DFT results

With r²SCAN molecular dynamics, we obtain for one impact of a neutral 25 eV Cl atom on clean TiN(100) surface (incidence along the surface normal, lateral distance 1.08 Å to an N at the top and 1.12 Å to a Ti 0.2 Å below the top, slab temperature 0 K) (remark: not checked against measurements; the total energy wasn't well conserved; one trajectory, not a mean) an energy along the normal that the reflected Cl lacks to escape of 1.29 eV and a lateral kinetic energy of the reflected Cl (as it comes clear) of 1.12 eV.